Simulation summary

amorphous In-Ga-Zn-O (In:Ga:Zn = 3:1:2), Zn atom (bonded to 4 O at 1.93 to 2.07 Å), quenched structure 3, no defects by LAK on r2SCAN geometries (remark: such values missed their lab check; a learned potential made the glass) → C_Q (e²qQ/h) of ⁶⁷Zn -21.4 MHz